Calculated properties

Q: What does r2SCAN and r2SCAN+rVV10 give for Sr$_2$B$_2$S$_5$ [P1] (remark: signs depend on the cell's orientation)?
A: The electro-optic coefficient r$_{53}$ is -2.52 pm/V, the electro-optic coefficient r$_{31}$ is -1.89 pm/V, the electro-optic coefficient r$_{32}$ is -1.54 pm/V, the electro-optic coefficient r$_{13}$ is -1.49 pm/V, the electro-optic coefficient r$_{43}$ is -1.34 pm/V and the electro-optic coefficient r$_{21}$ is 1.08 pm/V.

Task: estimate the r2SCAN result for HgAg$_2$SiSe$_2$S$_2$ [C2] (remark: signs depend on the cell's orientation).
Answer: electro-optic coefficient r$_{12}$ 0.44 pm/V and electro-optic coefficient r$_{61}$ 0.33 pm/V

Q: What does r2SCAN give for SnPtS [Pca2$_1$] (remark: signs depend on the cell's orientation)?
A: The electro-optic coefficient r$_{33}$ is -1.60 pm/V, the electro-optic coefficient r$_{51}$ is 0.46 pm/V, the electro-optic coefficient r$_{42}$ is 0.33 pm/V, the electro-optic coefficient r$_{23}$ is -0.16 pm/V and the electro-optic coefficient r$_{13}$ is -0.04 pm/V.

Q: What does r2SCAN give for metanatrolite (Na2Al2Si3O10) [C2] (remark: signs depend on the cell's orientation)?
A: The electro-optic coefficient r$_{32}$ is 0.00 pm/V and the electro-optic coefficient r$_{22}$ is 0.00 pm/V.

Task: estimate the r2SCAN result for CaZn(AsO4)(OH) [P212121] (remark: signs depend on the cell's orientation).
Answer: electro-optic coefficient r$_{41}$ 0.07 pm/V, electro-optic coefficient r$_{52}$ 0.05 pm/V and electro-optic coefficient r$_{63}$ 0.03 pm/V

Task: estimate the r2SCAN result for Ba$_7$Cl$_2$F$_{12}$ [P$\bar{6}$] (remark: signs depend on the cell's orientation).
Answer: electro-optic coefficient r$_{11}$ 0.21 pm/V and electro-optic coefficient r$_{22}$ 0.13 pm/V

Q: What does r2SCAN give for AlGaBaO$_4$ [C2] (remark: signs depend on the cell's orientation)?
A: The electro-optic coefficient r$_{32}$ is -2.27 pm/V, the electro-optic coefficient r$_{43}$ is -1.94 pm/V, the electro-optic coefficient r$_{61}$ is 1.18 pm/V, the electro-optic coefficient r$_{22}$ is -1.11 pm/V, the electro-optic coefficient r$_{52}$ is 0.92 pm/V and the electro-optic coefficient r$_{41}$ is 0.90 pm/V.

Task: estimate the r2SCAN result for Zr$_3$La$_4$O$_{12}$ [P1] (remark: signs depend on the cell's orientation).
Answer: electro-optic coefficient r$_{22}$ 1.73 pm/V, electro-optic coefficient r$_{61}$ 1.42 pm/V, electro-optic coefficient r$_{51}$ -1.27 pm/V, electro-optic coefficient r$_{63}$ -1.15 pm/V, electro-optic coefficient r$_{53}$ 1.03 pm/V and electro-optic coefficient r$_{52}$ -0.78 pm/V